## dimerized Si(100)-(2×1), θ(H) = 1 ML, one H on every dimer atom, reaction Si-H* + BCl3 → Si-BCl2* + HCl (ligand exchange on a hydrogen-ended surface), 1.18 nm² surface cell
transition-state theory on ωB97M-V//r2SCAN+rVV10 results
remark: not checked against measurements
log rate (base 10, s⁻¹ per free site) with the gas at 1 Torr as the initial state, at 100 °C: -17.4
log rate (base 10, s⁻¹ per free site) with the gas at 1 Torr as the initial state, at 200 °C: -13.3
log rate (base 10, s⁻¹ per free site) with the gas at 1 Torr as the initial state, at 300 °C: -10.6
log rate (base 10, s⁻¹ per free site) with the gas at 1 Torr as the initial state, at 400 °C: -8.7
log10(k/s⁻¹) from the adsorbed state at 100 °C: -10.5
log10(k/s⁻¹) from the adsorbed state at 200 °C: -5.7

## hydroxylated α-cristobalite SiO2(101) with 4.9 single silanols per nm², etch step (*O)3Si(OH) + HF(g) → (*O)2SiF(OH) + *OH (HF breaking the Si-O back bond), 1.63 nm² surface cell
transition-state theory on rev-vdW-DF2//r2SCAN+rVV10 results
remark: r2SCAN+rVV10 missed its lab check on barriers; a higher saddle may lie on the way
lg(r/s⁻¹) per free surface site at 25 °C, starting from the gas at a pressure of 1 Torr: -9.3
lg(r/s⁻¹) per free surface site at 250 °C, starting from the gas at a pressure of 1 Torr: -4.4
lg(r/s⁻¹) per free surface site at 600 °C, starting from the gas at a pressure of 1 Torr: -1.7
log10(k/s⁻¹) from the adsorbed state at 25 °C: -9.1
log10(k/s⁻¹) from the adsorbed state at 250 °C: 0.2
log10(k/s⁻¹) from the adsorbed state at 600 °C: 5.1

## H-terminated Si(001)-(2×1), reaction GaCl3(g) + H* → GaCl2* + HCl(g) (exchange with a surface group; the two bonds swap partners) at a surface Ge atom next to Ge, 2.36 nm² surface cell
transition-state theory on rev-vdW-DF2//r2SCAN+rVV10 results
remark: not checked against measurements
log rate (base 10, s⁻¹ per free site) with the gas at 1 Torr as the initial state, at 400 °C: -0.7
log rate (base 10, s⁻¹ per free site) with the gas at 1 Torr as the initial state, at 600 °C: 0.0
log rate (base 10, s⁻¹ per free site) with the gas at 1 Torr as the initial state, at 800 °C: 0.6
log rate (base 10, s⁻¹ per free site) with the gas at 1 Torr as the initial state, at 1000 °C: 1.0
log10(k/s⁻¹) from the adsorbed state at 400 °C: 5.9
log10(k/s⁻¹) from the adsorbed state at 600 °C: 7.6